First-principles data

crystal	functional	remark	result
Ba/InP(100)	r2SCAN with HSE06 band edges	this method failed a lab check: a barrier's change between two contacts on one III–V crystal; this method failed a lab check: a barrier's change between two nitrides or other such compounds on Si or Ge	E$_{c}$ − E$_{F}$ at the interface 0.363 eV; E$_{F}$ − E$_{v}$ at the interface 0.974 eV
I4/mmm La2O2Te(101) on I41/amd GdVO4(100)	r2SCAN+rVV10 with HSE06 band edges	4f levels left out	valence band discontinuity ΔE$_{v}$ (positive if higher in La$_{2}$O$_{2}$Te) 3.75 eV; conduction band discontinuity ΔE$_{c}$ (positive if higher in La$_{2}$O$_{2}$Te) 1.91 eV